First-principles data

A cobalt atom occupying a hafnium lattice site in monoclinic hafnium oxide (spin-polarized, total moment 4 μB at charge state -1 and 3 μB at charge state -2) was studied in DD-r2SCAN (remark: such values missed their lab check), where its lattice relaxation energy in charge state -1, starting from the relaxed structure of charge state -2 equals 0.99 eV, its Huang–Rhys factor for lattice relaxation after the charge-state change -2 → -1, evaluated in charge state -1 equals 21, its effective phonon energy at charge -1, -1/-2 configuration coordinate equals 41 meV, its lattice relaxation energy in charge state -2, starting from the relaxed structure of charge state -1 equals 1.05 eV, its Huang–Rhys factor for lattice relaxation after the charge-state change -1 → -2, evaluated in charge state -2 equals 23 and its effective phonon energy at charge -2, -1/-2 configuration coordinate equals 39 meV.